First-principles data

## NH4Ge3O4(BO4) in P-1, triclinic
r2SCAN meta-GGA results
formation energy: -1.52 eV atom⁻¹

## SrMgGeO4 in Pnma, orthorhombic
NEVPT2 results
d–d excitation energy to the ³T_2(F) state of nickel(II): 0.91 eV
³T1(F) crystal-field transition energy of divalent nickel: 1.59 eV
Ni(II) ³T1(P) d–d band energy: 3.22 eV